First-principles data

Zr2VIr3 (space group P63/mmc)
functional: DFT-r2SCAN
orbital-resolved DOS at EF for Zr 4d (eV⁻¹ per Zr atom): 1.02
orbital-resolved DOS at EF for V 3d (eV⁻¹ per V atom): 1.44
orbital-resolved DOS at EF for Ir 5d (eV⁻¹ per Ir atom): 0.53

In₂SSe₂ (space group C2/m)
functional: r2SCAN+rVV10
In 5s orbital occupancy per atom: 1.0
band center ε_5s − E_VBM of occupied In states: -5.61 eV
In 5p orbital occupancy per atom: 1.5
Se 4p orbital occupancy per atom: 4.5
band center ε_4p − E_VBM of occupied Se states: -1.83 eV
S 3p orbital occupancy per atom: 4.7